First-principles data

Crystal & Space group & System & measured & Theory & Remark & Result \\
\hline
monoclinic Nb$_{2}$O$_{2}$(S$_{2}$O$_{5}$)(SO$_{3}$)$_{2}$ & Pc & - & - & r2SCAN & - & density 3.22 g/cm³; energy above competing phases 78 meV/atom; cohesive energy 4.95 eV/atom \\
cubic LaPd$_{3}$Se$_{4}$ & Pm$\bar{3}$n & - & - & r²SCAN+rVV10, for the best-conducting or the mean polarisation & above a zero of ε1 at 0.82 eV that is too damped to count & energy of the lowest plasmon for the best-conducting or the mean polarisation 15.95 eV \\
N3SO2F & Cc & - & - & r²SCAN+rVV10 & - & formation energy -0.50 eV/atom \\
orthorhombic CsNaTiO$_{3}$ & Cmcm & - & - & r²SCAN+rVV10 & - & shear modulus 29 GPa; Young's modulus 77 GPa \\
cubic Tl$_{2}$Mn$_{2}$O$_{7}$ & Fd$\bar{3}$m & - & - & r2SCAN & - & width of the hyperbolic range of photon energy 0.00 eV; chroma C* 8; lightness L* 65; redness a* 0.00; yellowness b* -7.5; share of sunlight that a flat surface absorbs 69 % \\
orthorhombic YNi$_{3}$Si$_{2}$(121) surface & Imma & treated as non-magnetic & - & r2SCAN & - & surface energy 1.69 J/m2 \\
cubic CaMo$_{2}$O$_{4}$ & Fd$\bar{3}$m & - & - & Boltzmann equation in r²SCAN+U & without scattering by spins & ratio of the best direction's lattice thermal conductivity to the worst's at 300 K by the Boltzmann equation in r2SCAN+U 1.00; lattice thermal conductivity in its worst direction at 300 K by the Boltzmann equation in r2SCAN+U 13.79 W/(m K); mean lattice thermal conductivity in r2SCAN+U at 300 K 13.8 W/(m K) \\
tetragonal Hf$_{4}$TaN$_{4}$ & I4/m & - & - & r²SCAN+rVV10 & - & shear modulus 162 GPa; Young's modulus 404 GPa \\
Na2Ti3O7-type lithium trititanate(10$\bar{1}$) surface & - & - & - & r2SCAN & - & surface energy 0.81 J/m2 \\
tetragonal ZnBeTe$_{2}$ & P$\bar{4}$m2 & - & - & Boltzmann equation in r²SCAN+rVV10 & - & share of the lattice thermal conductivity that is tunnelling between modes at 300 K by the Boltzmann equation in r2SCAN 0.19 %; ratio of the best direction's lattice thermal conductivity to the worst's at 300 K by the Boltzmann equation in r2SCAN 1.20; lattice thermal conductivity in its worst direction at 300 K by the Boltzmann equation in r2SCAN 18.86 W/(m K); mean width of the phonons, as a share of their frequency, at 300 K by the Boltzmann equation in r2SCAN 0.50 %; mean lattice thermal conductivity in r2SCAN with dispersion forces at 300 K 21.4 W/(m K) \\
monoclinic BaAu$_{9}$Zn$_{3}$ & C2/m & - & - & r2SCAN & - & density 14.42 g/cm³; energy above competing phases 33 meV/atom; cohesive energy 3.16 eV/atom; states at Fermi level 0.28 per eV per atom \\
orthorhombic Ti$_{10}$Ga$_{3}$Sb$_{3}$ & Fmm2 & - & - & PBEsol with the coupling to phonons & - & Sommerfeld coefficient γ 37.40 mJ/(mol K²) \\
orthorhombic CuHg$_{2}$Te$_{3}$ & Imm2 & - & - & r²SCAN+rVV10 & - & shear modulus 12 GPa; Young's modulus 34 GPa \\
MgHgSe2 & I-42d & - & - & HSE06 & - & calculated band gap 1.69 eV \\
MgZrF6 & P312 & - & - & HSE06 & - & calculated band gap 8.84 eV \\
hexagonal LaTe (lanthanum monotelluride) & P6$_{3}$/mmc & spin-orbit: if heavy & LaTe (NaCl type, Fm-3m): resistivity = 50 μΩ cm & the Boltzmann equation for a metal (on r²SCAN's electron-phonon coupling, with PBEsol's spin-orbit correction) & - & phonon-limited resistivity at 300 K 41.67 μΩ cm; phonon-limited resistivity at 300 K along the best direction in r2SCAN, with any correction for spin-orbit coupling 26.32 μΩ cm; ratio of the highest to the lowest resistivity by direction in r2SCAN, with any correction for spin-orbit coupling 2.24; mean free path of electrons at 300 K in r2SCAN, with any correction for spin-orbit coupling 6.6 nm; Drude lifetime of the electrons at 300 K in r2SCAN, with any correction for spin-orbit coupling 13.1 fs; resistivity at 300 K of a square wire 8 nm wide in r2SCAN, with any correction for spin-orbit coupling 36.4 μΩ cm \\